Calculations on a sheet of ZnRe2O8 (space group P-3m1) (2 layers) with r2SCAN+D3(BJ) yield an energy of cleavage of 0.43 J/m^2.